Computed values

With r²SCAN+rVV10, we obtain for phenol adsorbed on α-quartz SiO2(0001) with 9.7 geminal silanols per nm² (coverage 0.70 per nm², intact) a surface deformation energy of 0.28 eV, an adsorbate contribution to the deformation energy of 0.04 eV, an adsorbate-surface interaction energy E_int at the adsorbed geometry of -1.00 eV and a nonlocal correlation contribution to the adsorption energy (dispersion) of -0.27 eV.
With r²SCAN+rVV10, we obtain for CH4 adsorbed on the fluorinated α-Al2O3(0001) surface with a bridging F density of 15.3 nm⁻² (coverage 0.73 per nm², intact) a surface deformation energy of 0.00 eV, an adsorbate contribution to the deformation energy of 0.00 eV, an adsorbate-surface interaction energy E_int at the adsorbed geometry of -0.11 eV, a nonlocal correlation contribution to the adsorption energy (dispersion) of -0.08 eV, a ZPE change on adsorption of 0.02 eV and a highest harmonic wavenumber of the adsorbate of 3151 cm⁻¹.
With r²SCAN+rVV10, we obtain for BuNH2 adsorbed on Si(100)-(2×1), with one Cl on each dimer atom (coverage 0.85 per nm², intact) a surface deformation energy of 1.61 eV, an adsorbate contribution to the deformation energy of 0.09 eV, an adsorbate-surface interaction energy E_int at the adsorbed geometry of -2.25 eV and a nonlocal correlation contribution to the adsorption energy (dispersion) of -0.41 eV.
Calculations on adsorbed MoOCl4 on a fluorinated monoclinic HfO2 (-111) surface carrying 18.3 F atoms per nm² (coverage 0.76 per nm², intact) with r²SCAN+rVV10 (remark: the surface is metastable, as it has a lower form) yield a surface deformation energy of 0.06 eV, an adsorbate contribution to the deformation energy of 0.10 eV, an adsorbate-surface interaction energy E_int at the adsorbed geometry of -0.93 eV, a nonlocal correlation contribution to the adsorption energy (dispersion) of -0.43 eV, a ZPE change on adsorption of 0.02 eV and a highest harmonic wavenumber of the adsorbate of 1056 cm⁻¹.